Simulation summary

A W_Hf-Oᵢ pair in monoclinic HfO₂ (charge +1, spin 1/2, about C1 symmetry, nucleus: O with 1 O at 2.03 Å and 3 Hf at 2.09 to 2.19 Å, 2.03 Å from the atom with the most spin) was studied in HSE06 (remark: this charge is never the stable one), where its principal ¹⁷O hyperfine value (smallest in size) equals 17.0 MHz, its principal ¹⁷O hyperfine value (middle in size) equals 17.8 MHz, its principal ¹⁷O hyperfine value (largest in size) equals -185 MHz and its core-polarization part of the isotropic ¹⁷O hyperfine coupling equals 58.8 MHz.
The Co_Y defect in C-type O₃Y₂ (charge -2, spin 1, on the Y site with 6 O at a mean 2.28 Å, about C1 symmetry, nucleus: O with 1 Co at 2.01 Å and 3 Y at 2.23 to 2.30 Å, 2.01 Å from the atom with the most spin) was studied in HSE06, where its principal ¹⁷O hyperfine value (smallest in size) equals -1.32 MHz, its principal ¹⁷O hyperfine value (middle in size) equals -3.98 MHz, its principal ¹⁷O hyperfine value (largest in size) equals -5.88 MHz and its core-polarization part of the isotropic ¹⁷O hyperfine coupling equals 0.93 MHz.